Computed values

We ran PBEsol on CoHf2 (space group Fm-3m) and found that its average volume per atom is 19.0 Å3/atom.